crystal  space group  case  method  result
half-Heusler YAuSn  F-43m  -  WC  calculated gap between filled and empty levels 0.026 eV
Ga5NP4  R3m  neutral vacancy on the P sublattice (site 3 of 4), 30 atoms per supercell  PBE+D3(BJ)  calculated gap between filled and empty levels 0.000 eV
GeSi2  Cm  neutral Ge vacancy (site 4 of 4), 36-atom cell  PBE  calculated gap between filled and empty levels 0.000 eV
InAl3N4  Cm  neutral vacancy on the Al sublattice (site 2 of 3), 32 atoms per supercell  PBE0  calculated gap between filled and empty levels 1.506 eV; largest spin moment on one atom 0.535 μB